rev-vdW-DF2 gives SiSbBr (#156) (constrained to the SiSbI lattice) an average nearest-neighbor distance of 2.771 Å and an average distance from the Br site to its 3 nearest neighbors of 3.053 Å.
GGA-PBEsol predicts that MgCdGe₂P₄ (#82) (+2.4% biaxial (001) strain at constant perpendicular cell length) has an average nearest-neighbor distance of 2.418 Å, a minimum first-shell distance around Mg of 2.574 Å and a distance from magnesium to the furthest atom in its first coordination sphere of 2.574 Å.
GGA-PBE predicts that Ag₂CaO₂ (#15) (constrained to the Ag₂PbO₂ lattice) has an average nearest-neighbor distance of 2.126 Å and an average distance from the Ca site to its 4 nearest neighbors of 2.279 Å.
GGA-PBE predicts that CdAu₃ (#221) has an average nearest-neighbor distance of 2.977 Å, a unit cell dimension a of 4.210 Å and an average distance from the Cd site to its 12 nearest neighbors of 2.977 Å.
LDA predicts that Au₃Cu₃Sn₂ (#38) (under +1.12% shear between [001] and [100]) has an average nearest-neighbor distance of 2.611 Å, a minimum first-shell distance around Au of 2.632 Å and a distance from gold to the furthest atom in its first coordination sphere of 3.215 Å.
GGA-PBEsol gives a two-dimensional (2D) nanosheet of Fe₂PCl (+0.5% uniaxial strain along the shortest lattice vector) (remark: doubtful: the cells may differ in a second way, such as a distortion that only some of them made, so their differences needn't come from the stated change) an average nearest-neighbor distance of 2.296 Å, a height difference Δz between the highest and lowest atoms of 3.192 Å, a minimum first-shell distance around Fe of 2.266 Å, a distance from iron to the furthest atom in its first coordination sphere of 2.394 Å and a transverse in-plane strain ε_trans of -2.156 %.
r2SCAN+D3(BJ) predicts that gamma-GaSe (R3m) (+2% biaxial strain in the (0001) plane, other dimensions held) has an average nearest-neighbor distance of 2.458 Å, a minimum first-shell distance around Ga of 2.437 Å and a distance from gallium to the furthest atom in its first coordination sphere of 2.481 Å.
PBE+D3(BJ) predicts that W₄S₃Se₅ (#6) (under +3.6% shear between [010] and [001]) has an average nearest-neighbor distance of 2.459 Å, a minimum first-shell distance around S of 2.404 Å and a distance from sulfur to the furthest atom in its first coordination sphere of 2.418 Å.
GGA-PBEsol gives Ni2ZnO4 (I41/a) (on the lattice of Cu2ZnO4) an average nearest-neighbor distance of 1.921 Å and an average distance from the Ni site to its 4 nearest neighbors of 1.909 Å.
r²SCAN gives LaB2 (I4/mmm) (on the lattice of LaC2) an average nearest-neighbor distance of 1.854 Å and a mean radius of the first coordination shell around the boron site of 1.518 Å.
r²SCAN predicts that TiZr2O6 (P-3m1) (on the lattice of HfZr2O6) has an average nearest-neighbor distance of 2.148 Å and an average distance from the Ti site to its 8 nearest neighbors of 2.141 Å.
rev-vdW-DF2 gives FeI₂ (#164) (+3% biaxial (0001) strain at constant perpendicular cell length) an average nearest-neighbor distance of 2.836 Å, a minimum first-shell distance around I of 2.836 Å and a distance from iodine to the furthest atom in its first coordination sphere of 2.836 Å.
GGA-PBE predicts that CsO₃Cl (#31) (+4.5% biaxial (100) strain at constant perpendicular cell length) has an average nearest-neighbor distance of 1.854 Å, a minimum first-shell distance around Cl of 1.510 Å and a distance from chlorine to the furthest atom in its first coordination sphere of 1.513 Å.
GGA-PBE gives Ti₂Ni₂InP (#160) (constrained to the Ti₂Ni₂AlP lattice) an average nearest-neighbor distance of 2.331 Å and an average distance from the In site to its 10 nearest neighbors of 2.709 Å.
GGA-PBEsol predicts that a two-dimensional (2D) nanosheet of Sn₂SSe has an average nearest-neighbor distance of 2.624 Å, a height difference Δz between the highest and lowest atoms of 2.764 Å, a unit cell dimension a of 4.128 Å, a b-axis lattice constant of 4.221 Å and an average distance from the Sn site to its 5 nearest neighbors of 2.893 Å.
r²SCAN predicts that orthorhombic NiSi (#62) (-1.5% biaxial (001) strain at constant perpendicular cell length) has an average nearest-neighbor distance of 2.247 Å, a minimum first-shell distance around Ni of 2.247 Å and a distance from nickel to the furthest atom in its first coordination sphere of 2.665 Å.